Simulation summary

Q: What does PET-OMat-S+D3(BJ) (machine-learned potential) give for rhombohedral ordered In0.6Ga0.4P0.6Sb0.4 (R3m, rhombohedral) (ε_[1-100] = +3%, uniaxial)?
A: The strain energy E_s is 4.188 meV/atom and the axial stress under uniaxial loading (tensile positive) is 1.676 GPa.

Task: estimate the r²SCAN+D3(BJ)-ATM+SOC result for monoclinic Ta2O5 (tantalum oxide) (C2/m, monoclinic) ((100) in-plane biaxial strain of +1%).
Answer: strain energy E_s 1.744 meV/atom and average in-plane stress (σ_xx + σ_yy)/2 (tensile > 0) 1.638 GPa

Task: estimate the DFT (r2SCAN) result for trigonal AlB5N6 (P3m1, trigonal) (+2.25% biaxial (0001) strain at constant perpendicular cell length).
Answer: strain energy E_s 16.93 meV/atom and average in-plane stress (σ_xx + σ_yy)/2 (tensile > 0) 17.96 GPa

Task: estimate the SOGGA result for layered LiNbO2 ((10-10) in-plane biaxial strain of -1%).
Answer: strain energy E_s 2.558 meV/atom and average in-plane stress (σ_xx + σ_yy)/2 (tensile > 0) -3.914 GPa

Task: estimate the DFT (LDA) result for sphalerite-type CdSe (uniaxial strain ∥ [110]: +3%, transverse dimensions constant).
Answer: strain energy E_s 6.305 meV/atom and axial stress under uniaxial loading (tensile positive) 2.385 GPa

Q: What does GAM give for rhombohedral ordered Hg0.2Cd0.8S0.2Te0.8 (R3m, rhombohedral) ((0001) in-plane biaxial strain of +1.6%)?
A: The strain energy E_s is 2.489 meV/atom and the average in-plane stress (σ_xx + σ_yy)/2 (tensile > 0) is 0.907 GPa.

Task: estimate the AM05 result for zinc-blende Si0.5Ge0.5 ((110) in-plane biaxial strain of +2%).
Answer: strain energy E_s 9.423 meV/atom and average in-plane stress (σ_xx + σ_yy)/2 (tensile > 0) 3.373 GPa

Q: What does DFT (LDA) give for rhombohedral B2AsSb (R3m, rhombohedral) (uniaxial strain ∥ [1-100]: +3%, transverse dimensions constant)?
A: The strain energy E_s is 10.87 meV/atom and the axial stress under uniaxial loading (tensile positive) is 7.641 GPa.

Task: estimate the DFT (r2SCAN) result for SiSn (P63mc) (-2% biaxial strain in the (0001) plane).
Answer: strain energy E_s 10.74 meV/atom and average in-plane stress (σ_xx + σ_yy)/2 (tensile > 0) -3.263 GPa

Task: estimate the SevenNet-l3i5 (machine-learned potential) result for In3Ga2P2Sb3 (R3m) (-0.5% uniaxial strain along [0001]).
Answer: strain energy E_s 0.140 meV/atom and axial stress under uniaxial loading (tensile positive) -0.303 GPa

Q: What does DFT (LDA) give for monoclinic Al2Se5 (aluminum selenide) (C2/m, monoclinic) (uniaxial strain ∥ [010]: -3%, transverse dimensions constant)?
A: The strain energy E_s is 7.163 meV/atom and the axial stress under uniaxial loading (tensile positive) is -3.337 GPa.

Q: What does vdW-DF2 give for tetragonal CdSnZn2Te4 (cadmium tin zinc telluride) (I-4, tetragonal) (ε_[001] = -0.75%, uniaxial)?
A: The strain energy E_s is 0.120 meV/atom and the axial stress under uniaxial loading (tensile positive) is -0.112 GPa.

Task: estimate the CHGNet 0.3.0+D3(BJ) (machine-learned potential) result for rhombohedral SrBi2O4 (strontium bismuth oxide) (R-3m, rhombohedral) (uniaxial strain ∥ [11-20]: +4.5%, transverse dimensions constant).
Answer: strain energy E_s 9.790 meV/atom and axial stress under uniaxial loading (tensile positive) 3.624 GPa

Q: What does DFT (r2SCAN) give for chalcopyrite ZnSnAs2 (I-42d, tetragonal) (ε_[001] = -1.6%, uniaxial)?
A: The strain energy E_s is 1.258 meV/atom and the axial stress under uniaxial loading (tensile positive) is -0.996 GPa.

Q: What does GFN1-xTB (tight binding) give for rhombohedral InGa2BAs4 (R3m, rhombohedral) ((0001) in-plane biaxial strain of -1.6%)?
A: The strain energy E_s is 4.179 meV/atom and the average in-plane stress (σ_xx + σ_yy)/2 (tensile > 0) is -2.040 GPa.

Q: What does PET-MAD-S 1.6 (machine-learned potential) give for D022 TaPd3 (ε_[100] = +2.4%, uniaxial)?
A: The strain energy E_s is 3.688 meV/atom and the axial stress under uniaxial loading (tensile positive) is 3.188 GPa.

Task: estimate the rMS-RPBEl result for cubic ordered NiSn1.25Ge0.75 (P-43m, cubic) (ε_[001] = +2.4%, uniaxial).
Answer: strain energy E_s 4.097 meV/atom and axial stress under uniaxial loading (tensile positive) 3.085 GPa

Task: estimate the BLYP result for tetragonal AgIn3Sb2Te2 (P-4m2, tetragonal) ((001) in-plane biaxial strain of +2%).
Answer: strain energy E_s 3.796 meV/atom and average in-plane stress (σ_xx + σ_yy)/2 (tensile > 0) 0.783 GPa

Q: What does r²SCAN+D3(BJ)-ATM+SOC give for monoclinic Rb2AuCuSe2 (rubidium gold copper selenide) (C2/m, monoclinic) (ε_[001] = -1%, uniaxial)?
A: The strain energy E_s is 0.480 meV/atom and the axial stress under uniaxial loading (tensile positive) is -0.460 GPa.

Task: estimate the DFT (PBEsol) result for trigonal LiRhS2 (lithium rhodium sulfide) (P-3m1, trigonal) ([0001]–[1-100] shear strain: +1.5%).
Answer: strain energy E_s 0.346 meV/atom and σ_shear 0.481 GPa

Task: estimate the hybrid DFT (HSE06) result for L10 AuCu (P4/mmm) (-2.4% uniaxial strain along [001]) (remark: doubtful: the k-mesh, or the interpolation on it, may be too coarse).
Answer: strain energy E_s 2.602 meV/atom and axial stress under uniaxial loading (tensile positive) -1.439 GPa

Task: estimate the SevenNet-0 (machine-learned potential) result for SrCu2SiS4 (I-42m) (+2.4% biaxial strain in the (001) plane).
Answer: strain energy E_s 4.873 meV/atom and average in-plane stress (σ_xx + σ_yy)/2 (tensile > 0) 1.714 GPa

Task: estimate the DFT (r2SCAN) result for Cs2CaCl2I2 (I4/mmm) (+3% uniaxial strain along [100], other dimensions held).
Answer: strain energy E_s 3.871 meV/atom and axial stress under uniaxial loading (tensile positive) 0.957 GPa

Task: estimate the DFT (r2SCAN) result for tetragonal Al2BP2As (I-4m2, tetragonal) ((001) in-plane biaxial strain of -2.4%).
Answer: strain energy E_s 11.99 meV/atom and average in-plane stress (σ_xx + σ_yy)/2 (tensile > 0) -4.555 GPa